AgSr4 [Fdd2], (0 1 0) surface plane, 3.8 Å thick film | HSE06 | E_vac − EF: 2.54 eV
NiPt2W [I4/mmm], (1 0 0) surface plane, 5.7 Å thick film | PBEsol | E_vac − EF: 5.35 eV
Al3Ru6TaTi2 [P-3m1], (10-10) surface plane, 7.4 Å thick film | vdW-DF2 | E_vac − EF: 4.45 eV
La4STe3 [R-3m], (11-20) surface plane, 8.7 Å thick film | r2SCAN | E_vac − EF: 2.61 eV
Ge3MoSiW [Cm], (0 1 0) surface plane, 6.5 Å thick film | r2SCAN | E_vac − EF: 4.84 eV
In2Ni2Sr [C2/m], (1 1 0) surface plane, 11.4 Å thick film | r2SCAN | E_vac − EF: 4.02 eV
CoV10 [C2/m], (1 1 0) surface plane, 7.7 Å thick film | r2SCAN | E_vac − EF: 4.04 eV
tantalum disulfide, As_{S} in a sheet, 1 in every 24 substituted | PBEsol | E_vac − EF: 5.16 eV
GeTe [P4/m], (110) surface, 13.8 Å film | MS2 | E_vac − EF: 4.41 eV; vs experimental value: GeTe (R3m): work function 4.8 eV (2e+20 carriers per cm³, p-type, from Al-Al2O3-GeTe junction, tunnelling)
CuMg4Pd5 [P4/mmm], (1 0 1) surface plane, 12.3 Å thick film | r2SCAN | E_vac − EF: 3.70 eV
Mo3S10TaW [Cm], two-dimensional structure, 1L | r²SCAN+D3(BJ) | E_vac − EF: 5.94 eV
O4WY [C2/c], (0 1 0) surface plane, 16.4 Å thick film | PBEsol | E_vac − EF: 3.57 eV